Relaxed structures from a DFT study of these cases:
- B on Si's site with added H near the interface of pseudomorphic Si0.75Ge0.25 on Si(001)
- B on Si's site near the interface of pseudomorphic Si0.75Ge0.25 on Si(001)

They can include metastable forms and reference structures, such as a clean host or a free molecule. Learned potentials proposed many of the starting structures, and made any amorphous part.

A periodic cell (BGe30HSi209, charge -2), relaxed in r2SCAN:
241
Lattice="12.174 0 0 0 12.174 0 0 0 32.9198" pbc="T T T"
Si 7.91 0.598 0.694
Si 11.558 1.854 0.699
Si 3.033 3.032 0.719
Si 6.675 4.286 0.697
Ge 10.337 5.473 0.723
Si 1.823 6.684 0.717
Si 5.464 7.926 0.714
Ge 9.115 9.135 0.72
Ge 0.623 10.308 0.698
Si 4.263 11.567 0.724
Ge 0.004 0.024 2.096
Si 3.649 1.215 2.091
Ge 7.301 2.441 2.091
Si 10.958 3.629 2.116
Si 2.398 4.848 2.069
Si 6.097 6.107 2.062
Si 9.74 7.308 2.128
Si 1.221 8.478 2.118
Si 4.848 9.738 2.095
Si 8.464 10.978 2.097
Ge 4.24 5.497 3.446
Si 7.9 6.709 3.446
Si 1.852 0.61 3.479
Si 5.461 1.797 3.471
Si 9.152 3.025 3.49
Si 0.593 4.274 3.468
Si 11.569 7.893 3.485
Si 3.031 9.136 3.475
Si 6.662 10.353 3.471
Ge 10.298 11.567 3.507
Si 7.283 8.514 4.8
Si 10.961 9.707 4.838
Si 2.456 10.973 4.838
Si 6.077 0.002 4.853
Si 9.705 1.237 4.909
Ge 1.19 2.433 4.882
Ge 4.857 3.625 4.886
Ge 8.518 4.875 4.862
Si 12.163 6.075 4.864
Si 3.601 7.319 4.851
Si 7.874 0.63 6.246
Si 1.808 6.682 6.23
Ge 5.469 7.881 6.218
Ge 9.123 9.079 6.213
Ge 0.609 10.364 6.233
Si 4.252 11.614 6.218
Si 11.514 1.829 6.29
Si 3.016 3.046 6.29
Si 6.693 4.251 6.274
Si 10.366 5.464 6.262
Si 3.645 1.226 7.629
Si 7.289 2.437 7.633
Si 2.41 4.873 7.623
Si 6.065 6.048 7.638
Si 9.705 7.247 7.628
Si 1.2 8.494 7.593
Ge 4.873 9.782 7.615
Ge 8.515 10.958 7.642
Si 12.159 0.024 7.651
Si 10.925 3.655 7.661
Si 1.823 0.622 8.995
Si 5.466 1.856 8.993
Si 9.088 3.051 9.033
Si 0.596 4.263 9.003
Si 4.239 5.434 8.989
Si 7.891 6.65 8.989
Ge 11.54 7.915 9.005
Ge 3 9.132 9.011
Si 6.692 10.325 9.043
Si 10.36 11.578 9.033
Ge 6.107 0.024 10.384
Si 9.712 1.219 10.373
Si 1.237 2.445 10.358
Si 4.857 3.649 10.395
Si 8.407 4.857 10.404
Si 0.003 6.073 10.383
Ge 3.654 7.254 10.419
Ge 7.258 8.455 10.432
Si 10.936 9.761 10.414
Si 2.373 10.978 10.379
Ge 11.577 1.798 11.744
Ge 10.293 5.502 11.726
Si 7.927 0.671 11.795
Si 3.033 3.035 11.751
Si 6.568 4.403 11.84
Si 1.795 6.656 11.783
Si 9.109 9.178 11.774
Si 0.599 10.335 11.769
Ge 4.228 11.535 11.772
Si 5.49 7.682 11.882
B 5.833 5.977 12.956
Si 3.619 1.22 13.138
Si 7.286 2.525 13.111
Si 2.464 4.856 13.137
Si 9.741 7.364 13.119
Si 1.26 8.518 13.114
Ge 10.959 3.667 13.175
Ge 4.898 9.634 13.163
Si 8.521 10.999 13.151
Si 0.01 12.135 13.159
H 6.871 6.309 13.729
Si 4.383 5.512 14.35
Si 1.834 0.571 14.51
Ge 5.479 1.834 14.52
Si 9.089 3.074 14.519
Si 0.662 4.26 14.513
Ge 11.582 7.956 14.516
Si 3.035 9.103 14.547
Si 6.725 10.362 14.533
Si 10.354 11.563 14.514
Si 8.124 6.777 14.688
Si 4.885 3.732 15.849
Si 3.702 7.257 15.835
Ge 9.722 1.229 15.902
Ge 1.242 2.42 15.908
Si 8.55 4.857 15.943
Ge 0.039 6.07 15.922
Si 7.318 8.572 15.936
Si 10.953 9.781 15.919
Si 2.441 10.94 15.892
Si 6.087 12.154 15.911
Si 7.885 0.596 17.293
Si 11.569 1.832 17.304
Si 3.105 3.081 17.257
Si 6.69 4.277 17.262
Si 10.362 5.47 17.308
Si 1.909 6.695 17.269
Si 5.476 7.912 17.25
Si 9.153 9.146 17.291
Si 0.62 10.361 17.269
Si 4.259 11.559 17.262
Si 0.011 0.003 18.645
Si 3.676 1.232 18.613
Si 7.305 2.445 18.631
Si 2.461 4.87 18.642
Si 6.1 6.1 18.63
Si 9.753 7.31 18.645
Si 1.248 8.523 18.616
Si 4.873 9.736 18.625
Si 10.971 3.65 18.667
Si 8.525 10.963 18.66
Si 1.847 0.626 19.987
Si 5.489 1.83 19.998
Si 9.132 3.043 20.005
Si 0.632 4.266 20.007
Si 4.28 5.486 20.003
Si 7.923 6.703 20.002
Si 11.593 7.914 19.989
Si 3.056 9.138 19.997
Si 6.696 10.343 20.002
Si 10.361 11.569 20.009
Si 6.095 0.001 21.358
Si 9.748 1.219 21.365
Si 1.233 2.438 21.364
Si 4.881 3.655 21.363
Si 8.528 4.872 21.36
Si 0.014 6.091 21.362
Si 3.662 7.31 21.362
Si 7.311 8.523 21.366
Si 10.972 9.735 21.357
Si 2.449 10.969 21.354
Si 7.921 0.606 22.722
Si 11.576 1.831 22.723
Si 3.055 3.049 22.726
Si 6.705 4.262 22.726
Si 10.358 5.481 22.719
Si 1.838 6.702 22.725
Si 5.485 7.916 22.727
Si 9.143 9.13 22.72
Si 0.622 10.356 22.717
Si 4.27 11.572 22.723
Si 0.006 0.004 24.084
Si 3.659 1.221 24.086
Si 7.312 2.432 24.086
Si 10.963 3.656 24.086
Si 2.441 4.873 24.086
Si 6.092 6.087 24.087
Si 9.746 7.304 24.085
Si 1.225 8.529 24.083
Si 4.876 9.743 24.085
Si 8.53 10.955 24.086
Si 1.831 0.614 25.447
Si 5.485 1.827 25.447
Si 9.137 3.044 25.447
Si 0.614 4.266 25.448
Si 4.266 5.48 25.448
Si 7.92 6.696 25.448
Si 11.571 7.918 25.446
Si 3.049 9.136 25.446
Si 6.702 10.349 25.447
Si 10.354 11.569 25.448
Si 6.089 -0.001 26.809
Si 9.743 1.219 26.811
Si 1.22 2.439 26.809
Si 4.872 3.651 26.808
Si 8.522 4.866 26.808
Si 0.002 6.09 26.81
Si 3.654 7.307 26.806
Si 7.309 8.521 26.808
Si 10.96 9.741 26.808
Si 2.438 10.961 26.808
Si 7.913 0.61 28.17
Si 11.569 1.831 28.173
Si 3.047 3.047 28.171
Si 6.695 4.259 28.172
Si 10.348 5.476 28.169
Si 1.829 6.701 28.17
Si 5.481 7.912 28.167
Si 9.133 9.133 28.171
Si 0.612 10.351 28.169
Si 4.261 11.568 28.173
Si 0.003 0.003 29.532
Si 3.651 1.221 29.536
Si 7.298 2.431 29.536
Si 10.955 3.654 29.541
Si 2.436 4.873 29.531
Si 6.078 6.083 29.531
Si 9.732 7.301 29.529
Si 1.219 8.525 29.533
Si 4.87 9.736 29.526
Si 8.52 10.96 29.535
Si 1.826 0.61 30.898
Si 5.473 1.828 30.906
Si 9.123 3.041 30.897
Si 0.614 4.265 30.896
Si 4.254 5.481 30.903
Si 7.901 6.697 30.888
Si 11.561 7.908 30.883
Si 3.051 9.127 30.894
Si 6.689 10.351 30.892
Si 10.349 11.574 30.891
Si 8.49 4.865 32.243
Si 7.27 8.515 32.247
Si 10.948 9.734 32.225
Si 2.467 10.96 32.248
Si 9.738 1.218 32.264
Si 1.215 2.437 32.261
Si 4.852 3.652 32.27
Si 0.013 6.095 32.252
Si 3.644 7.304 32.273
Si 6.081 12.17 32.265

A periodic cell (BGe30HSi209, charge -2), relaxed in r2SCAN:
241
Lattice="12.174 0 0 0 12.174 0 0 0 32.9198" pbc="T T T"
Si 7.919 0.597 0.693
Si 11.566 1.854 0.699
Si 3.041 3.03 0.716
Si 6.682 4.285 0.694
Ge 10.344 5.473 0.722
Si 1.83 6.682 0.713
Si 5.472 7.924 0.709
Ge 9.123 9.134 0.717
Ge 0.631 10.308 0.695
Si 4.274 11.563 0.717
Ge 0.018 0.024 2.093
Si 3.665 1.211 2.083
Ge 7.313 2.44 2.089
Si 10.97 3.629 2.114
Si 2.408 4.847 2.065
Si 6.108 6.106 2.06
Si 9.752 7.308 2.127
Si 1.23 8.476 2.111
Si 4.859 9.735 2.091
Si 8.478 10.975 2.096
Ge 4.251 5.493 3.443
Si 7.913 6.706 3.445
Si 1.874 0.603 3.471
Si 5.474 1.792 3.469
Si 9.165 3.021 3.488
Si 0.606 4.273 3.465
Si 11.583 7.891 3.485
Si 3.043 9.128 3.469
Si 6.675 10.347 3.467
Ge 10.315 11.56 3.507
Si 3.616 7.313 4.848
Si 7.299 8.511 4.799
Si 10.983 9.703 4.847
Si 2.47 10.962 4.83
Si 6.092 12.168 4.846
Si 9.723 1.231 4.905
Ge 1.22 2.429 4.868
Ge 4.872 3.621 4.881
Ge 8.535 4.873 4.861
Si 0.007 6.074 4.866
Si 7.89 0.619 6.237
Si 1.827 6.679 6.234
Ge 5.484 7.877 6.214
Ge 9.139 9.075 6.212
Ge 0.636 10.355 6.244
Si 4.265 11.598 6.204
Si 11.549 1.815 6.267
Si 3.034 3.047 6.291
Si 6.709 4.247 6.268
Si 10.384 5.462 6.261
Si 3.652 1.209 7.611
Si 7.307 2.428 7.62
Si 10.977 3.638 7.628
Si 2.433 4.877 7.635
Si 6.084 6.045 7.636
Si 9.723 7.246 7.631
Si 1.231 8.486 7.61
Ge 4.884 9.774 7.616
Ge 8.529 10.953 7.645
Si 0.005 0.021 7.65
Si 1.839 0.624 8.999
Si 5.479 1.823 8.969
Si 9.146 3.009 8.978
Si 0.616 4.265 9.008
Si 4.263 5.458 9.003
Si 7.9 6.66 8.988
Ge 11.56 7.912 9.01
Ge 3.034 9.116 9.041
Si 6.703 10.311 9.042
Si 10.381 11.567 9.03
Si 4.839 3.612 10.345
Si 8.54 4.84 10.313
Ge 6.116 0.009 10.381
Si 9.739 1.207 10.371
Si 1.262 2.454 10.367
Si 0.025 6.074 10.394
Si 10.952 9.755 10.419
Si 2.382 10.978 10.383
Ge 3.709 7.255 10.483
Ge 7.271 8.456 10.453
Si 6.768 4.051 11.581
Ge 11.596 1.803 11.749
Si 7.956 0.608 11.782
Si 3.047 3.066 11.777
Ge 10.319 5.522 11.753
Si 1.809 6.672 11.798
Si 9.134 9.148 11.779
Si 0.606 10.341 11.775
Ge 4.223 11.569 11.773
Si 5.531 7.753 11.976
H 6.329 5.28 12.607
Si 3.617 1.243 13.149
Si 7.346 2.417 13.144
Si 1.214 8.518 13.132
Ge 10.982 3.674 13.179
Si 2.517 4.904 13.168
Si 9.613 7.324 13.16
Ge 4.873 9.699 13.191
Si 8.524 10.958 13.157
Si 0.01 12.138 13.162
B 5.997 6.326 13.37
Si 4.406 5.603 14.448
Si 7.71 6.712 14.446
Si 1.826 0.59 14.516
Ge 5.47 1.864 14.532
Si 9.105 3.108 14.538
Si 0.687 4.286 14.515
Ge 11.504 7.941 14.501
Si 10.347 11.566 14.514
Si 2.999 9.119 14.559
Si 6.714 10.378 14.558
Si 6.08 0.006 15.92
Ge 9.713 1.24 15.901
Ge 1.231 2.438 15.911
Si 4.879 3.76 15.873
Si 8.462 4.943 15.855
Ge 0.01 6.085 15.922
Si 3.655 7.308 15.899
Si 7.298 8.531 15.889
Si 10.935 9.778 15.918
Si 2.422 10.959 15.9
Si 7.877 0.616 17.298
Si 11.554 1.849 17.303
Si 3.089 3.095 17.263
Si 6.694 4.29 17.265
Si 10.293 5.489 17.254
Si 1.857 6.719 17.296
Si 5.472 7.946 17.261
Si 9.115 9.139 17.266
Si 0.597 10.372 17.27
Si 4.246 11.576 17.265
Si 12.166 0.016 18.642
Si 3.66 1.247 18.618
Si 7.292 2.462 18.635
Si 10.927 3.679 18.634
Si 2.438 4.886 18.646
Si 6.08 6.115 18.628
Si 9.732 7.319 18.63
Si 1.217 8.546 18.635
Si 4.861 9.758 18.637
Si 8.507 10.961 18.64
Si 1.829 0.637 19.984
Si 5.475 1.844 20
Si 9.117 3.057 20.003
Si 0.595 4.282 19.987
Si 4.263 5.5 20.001
Si 7.906 6.715 19.995
Si 11.561 7.927 19.989
Si 3.038 9.154 20
Si 6.685 10.361 20.004
Si 10.337 11.575 19.997
Si 6.084 0.016 21.361
Si 9.731 1.228 21.36
Si 1.207 2.455 21.351
Si 4.865 3.67 21.36
Si 8.513 4.887 21.358
Si 12.169 6.104 21.357
Si 3.647 7.324 21.36
Si 7.297 8.535 21.363
Si 10.95 9.749 21.357
Si 2.433 10.983 21.355
Si 7.909 0.62 22.724
Si 11.56 1.839 22.718
Si 3.035 3.061 22.716
Si 6.691 4.274 22.723
Si 10.344 5.492 22.718
Si 1.822 6.711 22.72
Si 5.473 7.927 22.724
Si 9.126 9.143 22.723
Si 0.605 10.365 22.715
Si 4.257 11.583 22.721
Si 12.169 0.012 24.08
Si 3.645 1.234 24.08
Si 7.301 2.446 24.084
Si 10.952 3.664 24.08
Si 2.429 4.883 24.081
Si 6.082 6.099 24.085
Si 9.735 7.315 24.083
Si 1.213 8.537 24.078
Si 4.865 9.754 24.082
Si 8.518 10.967 24.086
Si 1.822 0.621 25.442
Si 5.474 1.836 25.443
Si 9.128 3.052 25.444
Si 0.605 4.272 25.443
Si 4.256 5.487 25.444
Si 7.911 6.704 25.445
Si 11.563 7.924 25.442
Si 3.04 9.143 25.442
Si 6.692 10.357 25.446
Si 10.346 11.576 25.445
Si 6.081 0.008 26.806
Si 9.737 1.227 26.809
Si 1.215 2.446 26.807
Si 4.866 3.66 26.805
Si 8.517 4.874 26.807
Si 12.17 6.097 26.807
Si 3.648 7.314 26.802
Si 7.303 8.529 26.806
Si 10.955 9.748 26.807
Si 2.432 10.968 26.805
Si 7.909 0.615 28.167
Si 11.565 1.836 28.171
Si 3.044 3.051 28.169
Si 6.691 4.263 28.169
Si 10.344 5.481 28.167
Si 1.825 6.705 28.167
Si 5.477 7.916 28.163
Si 9.13 9.139 28.168
Si 0.609 10.356 28.167
Si 4.257 11.573 28.17
Si 0.004 0.007 29.528
Si 3.651 1.225 29.534
Si 7.298 2.436 29.534
Si 10.955 3.658 29.537
Si 2.436 4.878 29.527
Si 6.078 6.088 29.528
Si 9.733 7.305 29.525
Si 1.22 8.529 29.529
Si 4.87 9.74 29.523
Si 8.521 10.964 29.531
Si 1.829 0.612 30.895
Si 5.476 1.829 30.903
Si 9.125 3.042 30.895
Si 0.616 4.266 30.892
Si 4.257 5.482 30.9
Si 7.903 6.698 30.885
Si 11.563 7.909 30.88
Si 3.053 9.128 30.89
Si 6.693 10.352 30.888
Si 10.352 11.576 30.887
Si 8.495 4.868 32.242
Si 0.018 6.096 32.25
Si 7.276 8.516 32.243
Si 10.954 9.736 32.224
Si 2.474 10.962 32.244
Si 9.744 1.22 32.263
Si 1.221 2.439 32.259
Si 4.858 3.654 32.266
Si 3.65 7.305 32.27
Si 6.09 12.171 32.26

A periodic cell (BGe30HSi209), relaxed in r2SCAN:
241
Lattice="12.174 0 0 0 12.174 0 0 0 32.9198" pbc="T T T"
Si 7.913 0.602 0.693
Si 11.562 1.856 0.699
Si 3.036 3.036 0.717
Si 6.679 4.29 0.695
Ge 10.343 5.478 0.719
Si 1.829 6.688 0.717
Si 5.468 7.929 0.712
Ge 9.12 9.138 0.72
Ge 0.627 10.312 0.698
Si 4.266 11.569 0.722
Ge 0.01 0.029 2.096
Si 3.655 1.22 2.09
Ge 7.308 2.447 2.088
Si 10.967 3.637 2.111
Si 2.405 4.854 2.07
Si 6.104 6.112 2.062
Si 9.75 7.312 2.126
Si 1.23 8.485 2.117
Si 4.856 9.743 2.095
Si 8.471 10.983 2.094
Ge 4.247 5.502 3.446
Si 7.91 6.715 3.444
Si 1.857 0.619 3.479
Si 5.467 1.805 3.467
Si 9.16 3.037 3.482
Si 0.601 4.279 3.469
Si 11.58 7.898 3.485
Si 3.039 9.145 3.477
Si 6.67 10.359 3.47
Ge 10.302 11.574 3.505
Si 6.087 0.012 4.848
Si 3.61 7.324 4.849
Si 7.295 8.522 4.799
Si 10.968 9.714 4.835
Si 2.465 10.986 4.838
Si 9.718 1.253 4.9
Ge 1.201 2.441 4.886
Ge 4.867 3.632 4.885
Ge 8.53 4.884 4.861
Si 0.002 6.08 4.867
Si 7.885 0.657 6.23
Si 1.823 6.685 6.235
Ge 5.479 7.889 6.21
Ge 9.133 9.082 6.215
Ge 0.613 10.379 6.227
Si 4.261 11.636 6.215
Si 11.522 1.838 6.29
Si 3.029 3.055 6.294
Si 6.705 4.258 6.271
Si 10.378 5.468 6.263
Si 3.664 1.247 7.647
Si 7.302 2.451 7.637
Si 2.428 4.88 7.637
Si 6.078 6.06 7.633
Si 9.72 7.25 7.634
Si 1.195 8.506 7.581
Ge 4.881 9.796 7.597
Ge 8.546 10.991 7.61
Si 12.169 0.035 7.652
Si 10.938 3.662 7.667
Si 1.83 0.641 8.996
Si 5.482 1.897 9.017
Si 9.099 3.056 9.037
Si 0.609 4.269 9.012
Si 4.269 5.435 9.001
Si 7.902 6.635 8.99
Ge 11.555 7.917 9.015
Ge 2.992 9.171 8.985
Si 6.708 10.39 8.987
Si 10.372 11.583 9.036
Ge 7.352 8.535 10.342
Ge 6.12 0.047 10.382
Si 9.728 1.223 10.379
Si 1.252 2.458 10.37
Si 8.438 4.855 10.429
Si 0.025 6.075 10.397
Ge 3.606 7.267 10.375
Si 10.946 9.763 10.42
Si 2.368 10.995 10.38
Si 4.901 3.687 10.454
Si 5.419 8.093 11.638
Ge 10.318 5.511 11.742
Si 7.948 0.646 11.797
Ge 11.59 1.802 11.754
Si 3.046 3.066 11.763
Si 1.804 6.664 11.814
Si 9.138 9.157 11.801
Si 0.601 10.341 11.776
Ge 4.213 11.608 11.754
Si 6.65 4.38 11.925
H 5.849 6.849 12.568
Si 7.327 2.474 13.141
Si 1.21 8.515 13.13
Si 3.617 1.257 13.158
Ge 10.978 3.669 13.186
Si 2.522 4.879 13.169
Si 9.627 7.302 13.157
Ge 4.851 9.76 13.215
Si 8.522 10.979 13.157
Si 0.009 12.136 13.167
B 6.175 5.821 13.341
Si 4.45 5.481 14.436
Si 7.755 6.59 14.436
Si 1.833 0.568 14.519
Ge 5.493 1.817 14.537
Si 9.112 3.063 14.547
Si 0.689 4.267 14.518
Ge 11.511 7.923 14.506
Si 10.354 11.547 14.521
Si 2.999 9.079 14.56
Si 6.74 10.338 14.561
Ge 9.727 1.21 15.913
Ge 1.238 2.416 15.915
Si 4.889 3.684 15.906
Si 8.504 4.883 15.893
Ge 0.023 6.064 15.923
Si 3.706 7.247 15.859
Si 7.3 8.451 15.856
Si 10.94 9.756 15.92
Si 2.432 10.93 15.901
Si 6.088 12.135 15.927
Si 9.111 9.097 17.244
Si 7.885 0.583 17.302
Si 11.565 1.821 17.31
Si 3.088 3.055 17.284
Si 6.706 4.256 17.278
Si 10.322 5.461 17.277
Si 1.891 6.688 17.269
Si 5.484 7.911 17.256
Si 0.605 10.345 17.27
Si 4.253 11.543 17.271
Si 3.667 1.211 18.631
Si 7.301 2.428 18.645
Si 10.945 3.649 18.648
Si 2.449 4.864 18.648
Si 6.091 6.087 18.631
Si 9.741 7.296 18.631
Si 1.24 8.514 18.62
Si 4.87 9.724 18.635
Si 8.512 10.921 18.631
Si 0.004 12.163 18.647
Si 1.835 0.608 19.996
Si 5.481 1.817 20.008
Si 9.127 3.031 20.009
Si 0.609 4.261 19.996
Si 4.272 5.476 20.005
Si 7.915 6.692 19.997
Si 11.578 7.903 19.981
Si 3.048 9.127 20.001
Si 6.692 10.333 20.003
Si 10.343 11.544 19.992
Si 9.738 1.2 21.359
Si 1.218 2.432 21.357
Si 4.872 3.647 21.365
Si 8.52 4.864 21.362
Si 0.003 6.085 21.359
Si 3.655 7.301 21.364
Si 7.305 8.512 21.366
Si 10.964 9.725 21.354
Si 2.442 10.955 21.36
Si 6.091 12.164 21.364
Si 7.916 0.598 22.726
Si 11.566 1.818 22.717
Si 3.042 3.042 22.722
Si 6.698 4.255 22.727
Si 10.349 5.474 22.719
Si 1.827 6.694 22.723
Si 5.479 7.908 22.727
Si 9.136 9.123 22.721
Si 0.611 10.345 22.718
Si 4.264 11.562 22.726
Si 3.652 1.216 24.084
Si 7.307 2.428 24.085
Si 10.957 3.646 24.08
Si 2.434 4.867 24.085
Si 6.087 6.082 24.088
Si 9.741 7.298 24.085
Si 1.218 8.521 24.084
Si 4.872 9.736 24.087
Si 8.527 10.949 24.087
Si 0.001 12.17 24.083
Si 1.826 0.608 25.446
Si 5.479 1.823 25.445
Si 9.132 3.039 25.446
Si 0.607 4.259 25.445
Si 4.26 5.475 25.446
Si 7.915 6.691 25.447
Si 11.566 7.911 25.446
Si 3.044 9.13 25.446
Si 6.698 10.343 25.447
Si 10.35 11.563 25.448
Si 9.741 1.216 26.812
Si 1.218 2.435 26.809
Si 4.87 3.648 26.807
Si 8.521 4.863 26.809
Si 12.173 6.085 26.809
Si 3.651 7.303 26.805
Si 7.307 8.517 26.808
Si 10.958 9.737 26.81
Si 2.436 10.957 26.807
Si 6.086 12.171 26.808
Si 7.91 0.608 28.17
Si 11.567 1.829 28.174
Si 3.045 3.044 28.17
Si 6.692 4.256 28.171
Si 10.345 5.474 28.17
Si 1.827 6.697 28.168
Si 5.478 7.909 28.165
Si 9.131 9.131 28.172
Si 0.611 10.348 28.169
Si 4.259 11.565 28.171
Si 0.005 0.001 29.531
Si 3.652 1.22 29.535
Si 7.299 2.431 29.535
Si 10.956 3.653 29.54
Si 2.436 4.872 29.53
Si 6.079 6.083 29.53
Si 9.734 7.301 29.528
Si 1.221 8.524 29.531
Si 4.872 9.734 29.525
Si 8.52 10.959 29.534
Si 1.827 0.61 30.898
Si 5.473 1.828 30.905
Si 9.124 3.041 30.896
Si 0.615 4.266 30.895
Si 4.255 5.481 30.901
Si 7.902 6.697 30.887
Si 11.563 7.909 30.882
Si 3.053 9.126 30.893
Si 6.69 10.35 30.892
Si 10.351 11.574 30.89
Si 8.495 4.868 32.243
Si 7.275 8.517 32.248
Si 10.953 9.737 32.227
Si 2.471 10.961 32.246
Si 9.741 1.22 32.264
Si 1.219 2.438 32.26
Si 4.856 3.655 32.268
Si 0.019 6.1 32.251
Si 3.649 7.306 32.272
Si 6.084 12.172 32.264
